La3Sc5 (Cmmm)
functional: r²SCAN
mean Bader basin volume (La): 33.1 Å³
mean Bader basin volume (Sc): 26.5 Å³

ErTl (Pm-3m)
functional: r²SCAN
mean Bader basin volume (Er): 18.9 Å³
mean Bader basin volume (Tl): 33.4 Å³

Cs2UTeI5 (I4mm)
functional: r2SCAN+U
mean Bader basin volume (Cs): 42.9 Å³
mean Bader basin volume (U): 21.4 Å³
mean Bader basin volume (Te): 54.1 Å³
mean Bader basin volume (I): 52.5 Å³

IrK₄O₄ (#12)
functional: r²SCAN
mean Bader basin volume (K): 20.0 Å³
mean Bader basin volume (Ir): 19.6 Å³
mean Bader basin volume (O): 17.1 Å³